Computed values

Lu₄InGaN₂ (lutetium indium gallium nitride) (#187), on the lattice of Y4InGaN2
functional: PET-OMat-S (machine-learned potential)
polycrystalline shear modulus in the Voigt-Reuss-Hill approximation: 49.34 GPa
aggregate Young's modulus Y (VRH): 116.6 GPa
C11: 136.2 GPa
C12: 34.35 GPa
C13: 23.58 GPa
C33: 116.5 GPa

Tl₂FeF₅ (thallium iron fluoride) (#123)
functional: PET-OMat-S (machine-learned potential)
polycrystalline shear modulus in the Voigt-Reuss-Hill approximation: 9.47 GPa
aggregate Young's modulus Y (VRH): 25.20 GPa
maximum phonon frequency at Γ (simulation cell): 517.1 1/cm
Poisson's ratio from the Hill-averaged bulk and shear moduli: 0.330
longitudinal wave velocity of the polycrystalline aggregate: 2.547 km/s
polycrystalline shear wave velocity: 1.284 km/s

EuTaS₄ (europium tantalum sulfide) (#15)
functional: SevenNet-0 (machine-learned potential)
polycrystalline shear modulus in the Voigt-Reuss-Hill approximation: 14.50 GPa
aggregate Young's modulus Y (VRH): 38.93 GPa
Poisson's ratio from the Hill-averaged bulk and shear moduli: 0.342
longitudinal wave velocity of the polycrystalline aggregate: 3.328 km/s
polycrystalline shear wave velocity: 1.629 km/s
elastic-constant Debye temperature TD: 190.6 K

Ni-Cu-Al compound Ni₃CuAl₆ (#156)
functional: EAM (force field)
polycrystalline shear modulus in the Voigt-Reuss-Hill approximation: 12.22 GPa
aggregate Young's modulus Y (VRH): 35.01 GPa
C11: 104.6 GPa
C12: 95.65 GPa
C13: 62.55 GPa
C33: 126.1 GPa